DFT results

According to BEEF-vdW on rev-vdW-DF2 geometries, an ordered monolayer of the carboxylic acid C13H10O2 (R-COOH → RCOO* + H*, R = biphenyl-4-yl, H* on a surface anion) on bare AlN(10-10) (remark: this kind of calculation missed its lab check) has a packing density with the lowest energy per molecule among 2.59, 3.24 and 4.32 of 3.24 molecules/nm².
At the PW6B95-D3(BJ)//ωB97X-D3(BJ) level, the reactant complex of the gas-phase abstraction SiH3N(CH3)2 + Br → SiH3N(CH2)(CH3) + HBr (doublet) (remark: not checked against measurements) shows an enthalpy relative to the separated reactants at 298 K of -61.6 kJ/mol.
At the transition-state theory with Eckart tunneling on r²SCAN-D4//ωB97X-D3(BJ) level, the reaction of SiH3N(CH3)2 with CH3C(O)OH to form SiH3OC(CH3)(O) and HN(CH3)2 in the gas phase (remark: the same calculation in ωB97M-V missed its lab check on rates; overstated, as the saddle lies below the reactants) shows a log₁₀[k_∞(100 °C)/(cm³ molec⁻¹ s⁻¹)] of -10.8, a log₁₀[k_∞(200 °C)/(cm³ molec⁻¹ s⁻¹)] of -11.8, a log₁₀[k_∞(300 °C)/(cm³ molec⁻¹ s⁻¹)] of -12.4 and a log₁₀[k_∞(400 °C)/(cm³ molec⁻¹ s⁻¹)] of -12.8.
At the DFT-HSE06 level, a substitutional F impurity at the O site in C-type scandium oxide (total spin moment of 1 μB in the 0 charge state and 0 μB in the -1 charge state) (remark: such barriers missed their lab check, and real ones can be far lower) shows a classical barrier for electron capture at charge state 0 (configuration-coordinate diagram) of 0.10 eV and an E_b (Marcus), electron capture, q = 0 of 0.10 eV.
According to r²SCAN+rVV10, antipolar orthorhombic (Pbca) HfO2 with Ti on 12.5% of the cation sites (clamped to the polar phase's (001) plane at +2% biaxial strain, in its own lowest orientation, one quasi-random Hf28Ti4O64 cell) (remark: not checked against measurements) has a shortest edge length of the pseudo-cubic unit cell of 4.879 Å, a second-longest pseudocubic lattice parameter of 5.077 Å and a max(a_pc, b_pc, c_pc) of 5.316 Å.
At the DFT-r2SCAN level, Sr on In's site in wurtzite InN (P63mc) shows a shortest Sr–N bond length, q = 0 of 2.41 Å, a Δr(Sr) from the lattice site, q = 0 of 0.16 Å, a shortest Sr–N bond length, q = -1 of 2.40 Å and a Δr(Sr) from the lattice site, q = -1 of 0.01 Å.
According to DD-r²SCAN, a vacancy–Sn defect pair (V(In)–Sn(In)) in CuAu-type InGaAs2 (chemically ordered alloy, most stable configuration at every charge state) (remark: not checked against measurements) has a min eig(P_ij), elastic dipole tensor, q = -1, E_F − E_VBM = 0 (positive for expansion) of -17.2 eV, a middle eigenvalue of the elastic dipole tensor, charge state -1, E_F at the valence band maximum (positive for lattice expansion) of -8.8 eV and a largest principal value of the elastic dipole tensor in charge state -1 with the Fermi level at the VBM (positive for lattice expansion) of -6.0 eV.
At the DD-RSH-CAM level, a Pt interstitial defect in cubic calcium fluoride (#225) (remark: a lower state may be missing; the guest may have taken a host atom's site; spin-orbit coupling matters here, and is left out; less sure for a partly filled d or f shell; the carriers may be the host's own; a charge may not be stable; the host's gap may be too wide; this method missed its lab check) shows a (4+/3+) transition level above the valence band of 4.72 eV and a (4+/3+) transition level below the conduction band of 8.62 eV.
At the r²SCAN on r²SCAN+rVV10 geometries level, one triplet O2 molecule in a-TiSi2O6 (guest in the most stable position of one cell, its centre 3.09 Å from the nearest atom of the empty glass, nearest guest–host pair O–O at 3.04 Å) (remark: not checked against measurements; a learned potential made the glass; the search can miss sites where the gas takes an electron or reacts) shows a dissolution energy (referenced to the free gas, negative if favorable) of -0.11 eV.
According to DFT-HSE06, a H–Y defect pair (H(i)–Y(Zr)) in HZO (#7) (polar orthorhombic phase, Hf and Zr in alternate (001) planes, charge +1, spin 1/2, about C1 symmetry, nucleus: O with 2 Hf at 2.08 to 2.13 Å, 1 Zr at 2.21 Å and 1 Y at 3.02 Å, 2.72 Å from the atom with the most spin) (remark: a lower, rearranged state exists) has a ¹⁷O HFC principal value A_ii (lowest in magnitude) of 0.19 MHz, a ¹⁷O A-tensor eigenvalue of intermediate magnitude of 0.43 MHz, a largest-magnitude principal value of the ¹⁷O hyperfine tensor of -23.3 MHz and a core-polarisation term of the isotropic ¹⁷O HFCC of 6.62 MHz.
At the transition-state theory with Eckart tunneling on ωB97M-V//ωB97X-D3(BJ) level, the oxidative addition CoH(PF3)3(g) + CH4(g) → CoH2(CH3)(PF3)3(g) (remark: this method missed its lab check on rates; may be far slower at low pressure) shows a log₁₀[k_∞(100 °C)/(cm³ molec⁻¹ s⁻¹)] of -19.1, a log₁₀[k_∞(200 °C)/(cm³ molec⁻¹ s⁻¹)] of -17.9, a log₁₀[k_∞(300 °C)/(cm³ molec⁻¹ s⁻¹)] of -17.1 and a log₁₀[k_∞(400 °C)/(cm³ molec⁻¹ s⁻¹)] of -16.4.
At the DFT-r2SCAN level, a Si dangling bond (backed by two Si and one Ge, a centre of the Pb family) near the interface of SiO2 on biaxially strained Si0.5Ge0.5(001) (in-plane lattice constant of Si) (0.9 Å into the Si0.5Ge0.5 from interface 1, total charge 0, reaction: Si• + HCl → Si-Cl + H) (remark: one path at one site in one model; the released atom ends up bonded, not free; the products have a lower arrangement; not checked against measurements) shows a reaction energy (negative = exothermic) of -0.37 eV.
At the DFT-r2SCAN level, a Zn atom (bonded to 4 O; to 5 O without the defect; 3.68 Å from the defect) at an O vacancy with one H 3.7 Å away (charge -1; as H on metal; the missing O was bonded to 1 Ga and 3 Zn; the metals nearest to the vacant site are Ga at 1.3 Å, Ga at 1.7 Å, Zn at 2.3 Å, Zn at 3.3 Å and Zn at 3.4 Å) in amorphous In-Ga-Zn-O (In:Ga:Zn = 1:3:6) (remark: not checked against measurements; a learned potential made the glass; metals trap two of the electrons, and in HSE06 such forms are almost never as stable as charge +1; without the cell's charged background, about 0.2 eV higher per unit of positive charge; with the core hole its sign may differ) shows a Zn 1s XPS binding energy shift (initial-state approximation) referenced to the mean of all Zn sites in the defect-free film of 0.46 eV and a defect-induced initial-state shift in the Zn 1s binding energy of the same atom of 0.27 eV.
At the optB86b-vdW on r²SCAN geometries level, diffusion of interstitial Sb in hexagonal palladium silicide (#189) (remark: not checked against measurements; a lower, disordered structure isn't counted) shows a migration energy along [001] of 3.16 eV, an E_m (3D), upper bound of 3.62 eV and a solution energy at the highest saddle point, relative to bulk Sb of 4.39 eV.
According to DFT-r2SCAN, the H-O pair (interstitial H and interstitial O) in Nb (Im-3m) (108-site supercell, 2.59 Å apart, sharing 2 host neighbours, H beside 4 Nb, O beside 6 Nb) has a change in total relaxation volume on association of the two defects of 0.1 Å³, a largest displacement among the host lattice atoms of 0.40 Å, a H Bader charge of -0.67 e, a minimum H-Nb distance of 1.92 Å, an O Bader charge of -1.37 e and a minimum O-Nb distance of 2.05 Å.
At the harmonic transition-state theory on optB88-vdW//rev-vdW-DF2 level, the reaction Ti(CH3)2Cp2* → Ti(CH2)(CH3)Cp2* + H* on Si/Ti-terminated Ti5Si3(0001) (remark: the same calculation in rev-vdW-DF2 missed its lab check on barriers; the program warned about an electronic state; only an estimate, as no saddle converged) shows a log10(k_1/s⁻¹), forward step, T = 200 °C of 7.6, a log10(k_1/s⁻¹), forward step, T = 300 °C of 8.6, a log10(k_1/s⁻¹), forward step, T = 400 °C of 9.3 and a log10 γ at 300 °C, γ = reaction probability per gas-surface collision of 0.0.
According to DFT (LDA), P21/c HfO2 co-doped with 6.25% Al and 6.25% Gd on the cation sublattice, charge-compensated by vacancies on 3.12% of O sites (0 GPa, Hf28Al2Gd2O62 quasirandom supercell, single configuration) (remark: not checked against measurements; 4f levels left out) has a calculated E_gap (counting any defect levels) of 3.71 eV.
According to HSE06 on r²SCAN geometries, a Ga atom (bonded to 4 O; 3.03 Å from the defect) at an O vacancy with one H 2.6 Å away (charge -1; as H on metal; the missing O was bonded to 2 In and 1 Ga; the metals nearest to the vacant site are Ga at 1.6 Å, In at 1.9 Å, In at 2.0 Å, Ga at 3.6 Å and In at 3.7 Å) in amorphous indium gallium oxide with an atomic In:Ga ratio of 1:1 (remark: such values missed their lab check; a learned potential made the glass; metals trap two of the electrons, and in HSE06 such forms are almost never as stable as charge +1) has a C_Q (e²qQ/h) of ⁷¹Ga of -8.4 MHz.
At the r²SCAN+rVV10 level, the reaction OH(surface) + HBr(g) → Br(surface) + H2O(g) on GaN(0001) surface with 3/4 ML OH and 1/4 ML H2O atop Ga, after substitution of Br for 8.6 OH per nm² (1.05 nm² supercell) (remark: not checked against measurements; a rebuilt layer, which a real surface needn't reach; the polar slab has an unscreened field; the starting surface has a lower form) shows a coverage-averaged reaction energy, 0 → this coverage of -0.34 eV and an average ΔE of reaction over the coverage range from 5.7 per nm² to the present coverage of 0.21 eV.
According to harmonic transition-state theory on rev-vdW-DF2, the reaction Co(CO)3(NO)* → Co(CO)2(NO)* + CO* on Co(0001) (remark: this method missed its lab check on barriers; a ligand is bound by another atom than usual; the barrier may be far too high, as the top wasn't joined to the reactant; it probably has a faster way to split; no saddle, as the path falls straight to the products) has a log10(k_1/s⁻¹), forward step, T = 200 °C of 10.0, a log10(k_1/s⁻¹), forward step, T = 300 °C of 10.4 and a log10 of the backward rate constant in site⁻¹ s⁻¹ at 300 °C and unit coverages of 7.7.
According to DFT-PBEsol, Ni substituting for Ru at the RuAl(110)/Si-terminated 3C-SiC(111) coincidence interface (one solute per 1.64 nm² of interface, lattice-matched at 13:20 surface cells with a 16.1° twist, mismatch strain of 0.8% and -1.3% taken up by SiC) (remark: not checked against measurements; an idealized interface, with no sites tried inside the SiC) has an E_seg,min (from a substitutional site in bulk RuAl, negative if bound) of -0.24 eV.
At the r²SCAN+rVV10 with HSE06 band edges + a polaron self-interaction correction level, a substitutional Na impurity at the Al site in tetragonal Al2SbAs (#115) (alloy with ordered site occupancies) (remark: spin-orbit coupling matters here, and is left out; may be too deep) shows a (1−/2−) double acceptor level above the valence band of 0.94 eV and a (1−/2−) double acceptor level below the conduction band of 0.39 eV.
At the DFT-HSE06 level, Ga vacancy near the pseudomorphic Al0.5Ga0.5N/GaN(0001) interface (Ga-polar (0001) GaN/Al0.5Ga0.5N interface 1, 6.2 Å deep in GaN, 4 N neighbours, E_F = E_VBM(GaN), referenced to α-Ga) (remark: one site in one model; the defect moves or rebonds away from this site; a hybrid's energy for a metal is a doubtful reference; not checked against measurements) shows a formation energy of the defect with charge q = +4 of 5.07 eV, a formation energy of the defect with charge q = +3 of 5.25 eV and a formation energy of the defect with charge q = +2 of 6.17 eV.
At the DFT-r2SCAN level, an O atom (bonded to 2 In, 1 Ga and 1 Zn; 2.53 Å from the defect) at an O vacancy holding one H (charge +1; as H on metal; the missing O was bonded to 3 In and 1 Ga; nearest metals Ga at 1.9 Å, In at 2.2 Å, In at 2.3 Å, In at 2.7 Å and Zn at 3.0 Å) in amorphous In-Ga-Zn-O (In:Ga:Zn = 3:1:2) (remark: such values missed their lab check; a learned potential made the glass) shows a ¹⁷O C_Q of 4.27 MHz and a η_Q of 0.79.
According to DFT-HSE06, a vacancy–La defect pair (V(O)–La(Al)) in α-alumina (#167) (charge +1, spin 1/2, about C1 symmetry, nucleus: O with 4 Al at 1.85 to 1.98 Å, 1.95 Å from the atom with the most spin) has a ¹⁷O hyperfine coupling (A_xx + A_yy + A_zz)/3 of -52.1 MHz, a ¹⁷O dipolar hyperfine coupling T (A∥ = a_iso + 2T) of -7.40 MHz, an electric quadrupole interaction constant eQV_zz/h of O-17 of 2.60 MHz, a quadrupolar asymmetry parameter η_Q of 0.35, an atomic spin population (Voronoi partitioning) of 0.052 electrons and a local s-channel spin population (PAW-sphere projection) of 0.006 electrons.
According to r²SCAN+rVV10, calcium- and titanium-codoped wurtzite Al0.67Sc0.33N, with 8.33% and 8.33% of cation sites occupied, respectively (no applied stress, one SQS realization with cell contents Al24Sc16Ti4Ca4N48, uniformly poled (one domain)) (remark: not checked against measurements) has an elastic modulus C11 of 270 GPa, an elastic modulus C12 of 152 GPa, an elastic modulus C13 of 130 GPa, an elastic modulus C33 of 160 GPa and an elastic modulus C44 of 97 GPa.
According to transition-state theory on r²SCAN on r²SCAN+rVV10 geometries, one Kr atom in amorphous La2Si2O7 (remark: not checked against measurements; a learned potential made the glass; uncertain by an order of magnitude or more; a real film may be far more permeable; in some cells a lower path may be missing, or the top is approximate, as no saddle converged, or what the saddle joins is unconfirmed, or one of the path's saddles is unconfirmed, so the barrier may be too low, or the energy may include a settling of the glass, or the gas only turns or shifts at the saddle) has a decadic logarithm of the gas permeability coefficient in mol/(m s Pa), low-concentration limit, 25 °C, median of 5 model cells of -77.8, a decadic logarithm of the gas permeability coefficient in mol/(m s Pa), low-concentration limit, 200 °C, median of 5 model cells of -54.4, a decadic logarithm of the gas permeability coefficient in mol/(m s Pa), low-concentration limit, 400 °C, median of 5 model cells of -42.5 and a decadic logarithm of the gas permeability coefficient in mol/(m s Pa), low-concentration limit, 900 °C, median of 5 model cells of -30.5.
According to r²SCAN+rVV10, Ba- and Nb-codoped o-HfO2 (Pca2₁), Ba at 6.25% and Nb at 12.5% of the cation sublattice (fully relaxed, one Hf26Nb4Ba2O64 special quasirandom structure (SQS), single-domain, x_1 along the long axis and x_3 along P, with P referenced to fluorite) (remark: not checked against measurements) has an elastic modulus C44 of 89 GPa, an elastic modulus C55 of 82 GPa and an elastic modulus C66 of 112 GPa.
At the r²SCAN+rVV10//rev-vdW-DF2 level, CHCCHCH(O)CC* → CHCCHCHO* + C2* on Rh(100) (remark: not checked against measurements) shows a reaction energy at infinite separation of the adsorbed species of -0.03 eV.
At the PBEsol on HSE06 geometries level, interstitial H (charge 0; spin moment 1 μB; 0.9 Å into the amorphous SiO2 from the interface; nearest its centre are H at 0.0 Å, Si at 1.5 Å and O at 2.4 Å) in a stack of SiO2 on strained Si0.75Ge0.25(001) lattice-matched in plane to Si (remark: atoms' shifts narrowly missed their lab check; one small model of the interface; the alloy is an ordered stand-in) shows a defect-induced O 1s core-level binding energy shift (initial-state approximation, single atom at 2.7 Å from the defect centre, higher-valued of 2 groups there) of 0.06 eV, a defect-induced initial-state Si 2p core-level shift for one atom 2.9 Å from the defect center of 0.00 eV, a defect-induced initial-state Si 2p core-level shift for one atom 3.1 Å from the defect center of 0.13 eV, a defect-induced initial-state Si 2p core-level shift for one atom 3.2 Å from the defect center of 0.00 eV, a defect-induced initial-state O 1s core-level shift for one atom 3.2 Å from the defect center of 0.03 eV and a defect-induced initial-state Si 2p core-level shift for one atom 3.5 Å from the defect center of 0.04 eV.
At the DD-PBE0 on r²SCAN geometries level, an extra Mo atom in amorphous MgAl2O4 (charge 0, mean over cells' lowest sites) (remark: not checked against measurements; a learned potential made the glass) shows a solution energy relative to a free Mo atom of 0.11 eV.
According to PBEsol ΔSCF on r²SCAN+rVV10 geometries, an O atom (in C5H2F6O2; bonded to H and C; donating an H bond to O) of reacted hexafluoroacetylacetone (enol) (inserted into a surface Si-Si bond) on F-terminated Si(100)-(2×1) (one F per dimer atom) (adsorbate coverage of 0.85 per nm²) (remark: not checked against measurements; other products may be lower) has a ΔBE of O 1s with respect to O bonded to H and C in isolated gas-phase hexafluoroacetylacetone of -1.18 eV.